Computed values

HSEsol gives the (001) surface of CsYbI3 in Pnma (4.2 Å film) (remark: 4f levels left out) a calculated lowest direct bandgap of 4.071 eV.